[PBE] HfZrO4 [I41/a]: relative energy E_rel (reference: Pban structure) = 0.060 meV per atom